First-principles data

Fe₃PdNi₂ [C2/m, monoclinic]; LDA; calculated band-gap energy: 0.00 eV